DFT results

p(2×2) asymmetric-dimer model of clean Si(100), one impact of a neutral 25 eV Cl atom, incident along the normal, on a line that passes 1.79 Å from Si at the top and 0.84 Å from Si 1.4 Å below the top, slab at 0 K, at the moment of the greatest force on the projectile by r²SCAN molecular dynamics (remark: one trajectory, not a mean) → force acting on the projectile 27.6 eV/Å, rNN(projectile–Si) 1.60 angstrom, projectile depth d below the host's uppermost atom (d < 0 above it) 0.35 angstrom, kinetic energy of the projectile 14.66 eV
reconstructed, unterminated β-Si3N4(0001) slab, one impact of a neutral 25 eV Cl atom, incident along the normal, on a line that passes 1.78 Å from N 0.8 Å below the top and 0.46 Å from Si 1.9 Å below the top, slab at 0 K, at the moment of the greatest force on the projectile by r²SCAN molecular dynamics (remark: one trajectory, not a mean) → force acting on the projectile 51.3 eV/Å, rNN(projectile–Si) 1.48 angstrom, projectile depth d below the host's uppermost atom (d < 0 above it) 0.56 angstrom, kinetic energy of the projectile 6.66 eV
free monolayer of h-BN, one impact of a neutral 15 eV Ar atom, incident along the normal, on a line that passes 0.71 Å from B at the top and 0.73 Å from N at the top, slab at 0 K, at the moment of the greatest force on the projectile by r²SCAN molecular dynamics (remark: one trajectory, not a mean) → force acting on the projectile 16.9 eV/Å, rNN(projectile–B) 1.70 angstrom, projectile depth d below the host's uppermost atom (d < 0 above it) -1.39 angstrom, kinetic energy of the projectile 4.23 eV